Calculations on Ir4Sb3AsSe4 (R3) with GGA-PBEsol yield a bulk elastic modulus of 154 GPa. Calculations on ordered GeS0.5Te0.5 (Cm) (under biaxial strain of +0.5% in the (100) plane) with GGA-PBEsol yield a lattice constant a of 7.111 Å, a unit-cell edge length b of 4.000 Å, a c-axis lattice parameter of 6.833 Å, a density of 5.528 g/cm³, an average nearest-neighbor distance of 2.592 Å and a shortest Ge–neighbor distance in the first coordination shell of 2.492 Å. Calculations on Zr3VC2N2 (P-6m2) with r²SCAN yield an average volume per atom of 11.4 Å3/atom. With r²SCAN, we obtain for wurtzite AlAs (P63mc) (+2.4% uniaxial strain along [0001]) an average transverse strain of -0.408 %. Calculations on CaZn2SO6 (R-3) with LDA (remark: doubtful: it includes the strain energy of another functional's geometry) yield an E_form of -1.86 eV per atom. With GGA-PBEsol, we obtain for MgY2GeO6 (R-3) a static dielectric constant ε_0 of 41.4. Calculations on SnSi5C4Ge2 (P3m1) with GFN1-xTB (tight binding) yield an electronic density of states near the Fermi level (within about 0.4 eV) of 0.118 states/eV per atom. Calculations on LuAlCl6 (lutetium aluminum chloride) (C2) with rVV10 yield a bulk elastic modulus of 19 GPa. With GGA-PBEsol, we obtain for NiSn (P63/mmc) (on the lattice of AuSn) a magnetic moment of 0.00 μB/atom. Calculations on molybdenum dinitride (MoN2) (P63/mmc) (-2.4% [11-20] uniaxial strain) with r²SCAN yield an average transverse strain of 0.523 %. With AM05, we obtain for W7Ir (C2/m) an electronic density of states near the Fermi level (within about 0.2 eV) of 0.727 states/eV per atom. With SevenNet-l3i5+D3(BJ) (machine-learned potential), we obtain for SbScSe2Te (Cm) an E_form of -0.88 eV per atom.